Simulation summary

Heusler TaCo2Al, Cd atom occupying an Al lattice site, site fraction 1/8
functional: r2SCAN
density of states within about 0.4 eV of the Fermi level: 0.255 states/eV per atom
net spin moment of the cell: 15 μB
largest spin moment on one atom: 1.125 μB

LiLuTe2 (P-3m1)
functional: TASK
hole mass (harmonic mean over directions): 0.343 m_e

iridium tetrafluoride (010) (Fdd2, #43), 14.3 Å thick
functional: HSE06
ionization energy: 7.54 eV

ZrTi4Ir (100) (C2/m, #12), 8.1 Å thick
functional: HSE06
density of states within about 0.2 eV of the Fermi level: 0.640 states/eV per atom